Computed values

According to TASK, interstitial O atom in the vicinity of the a-HfO2/a-SiO2 interface (2.1 Å into the amorphous HfO2 from interface 2, bonded to 1 Hf + 1 Si at charge 0, bonded to 2 Hf + 1 Si at charge -2) (remark: one site in one model; shallow levels aren't counted; the defect moves or rebonds away from this site; its depth differs with its charge) has a most stable defect charge state with the Fermi energy at the amorphous HfO2 valence-band edge of 0.00 e and a stable charge q with the Fermi energy at the amorphous HfO2 conduction-band edge of -2 e.